With one-shot HSE06 on r²SCAN+rVV10 orbitals and geometries, we obtain for an M-phase (P21/c) HfO2 (-101) film with 8 layers of metal ions and vacuum on both sides (with 3 HF taken up on each face per 35 Å² cell) (remark: not checked against measurements; sensitive to the arrangement of H; the k-mesh can miss a band edge) an EA (bulk band edge, mean of both faces) of 3.00 eV.
With r²SCAN+rVV10, we obtain for the 12-cation-layer unsupported (110) slab of anatase TiO2 (space group I41/amd) (bare) (remark: not checked against measurements; the k-mesh can miss a band edge) an EA (bulk band edge, mean of both faces) of 4.75 eV.
With HSE06 on r²SCAN+rVV10 geometries, we obtain for a freestanding Hf0.5Zr0.5O2 membrane with (010) faces and 8 cation layers, derived from the polar oIII polymorph (Pca2_1) (polar axis c, Hf and Zr in alternate planes, bare) (remark: not checked against measurements; the k-mesh can miss a band edge) an EA (bulk band edge, mean of both faces) of 2.71 eV.
With one-shot HSE06 on r²SCAN+rVV10 orbitals and geometries, we obtain for an M-phase (P21/c) ZrO2 (-111) film with 5 layers of metal ions and vacuum on both sides (with 1 HCl taken up on each face per 44 Å² cell) (remark: not checked against measurements; sensitive to the arrangement of H; the k-mesh can miss a band edge) an EA (bulk band edge, mean of both faces) of 2.77 eV.